Computed values

Cs2SnAs (Pbcm) | r2SCAN+rVV10 | E_form: -0.57 eV per atom
CaTb2Te4 (P2/m) | r2SCAN+rVV10 | E_form: -1.74 eV per atom
RhCuZnGa (F-43m) | r²SCAN | E_form: -0.35 eV per atom
monoclinic NaNb2PS10 (C2/c) | r2SCAN+rVV10 | E_form: -0.82 eV per atom
YSi (Pnma) | r²SCAN | E_form: -0.90 eV per atom [experiment: YSi (Cmcm): formation enthalpy -135 kJ/mol (298 K)]
C20H13Br2P (P-1) | r2SCAN+rVV10 | E_form: 0.06 eV per atom
Ta4Nb5Pt2 (C2/m) | r²SCAN | E_form: -0.29 eV per atom
orthorhombic Sc7Pd2Te2 (Imm2) | r²SCAN | E_form: -0.85 eV per atom